First-principles data

Calculations on a vacuum-separated HfO2 (100) slab containing 6 cation planes and constructed from the non-centrosymmetric orthorhombic structure (space group Pca2_1) (polar axis along c, 1×2 supercell, clean surfaces, 2 Al substituting for Hf in the outermost cation layer, 1 O vacancy, both per 51 Å² supercell) with r²SCAN+rVV10 (remark: not checked against measurements; the doped film is only metastable) yield a solution energy relative to corundum and monoclinic HfO2 of -0.009 eV per Al and a ΔE_vac(doped) − ΔE_vac(undoped) with ΔE_vac taken as dopant-side face minus far face of 0.45 eV.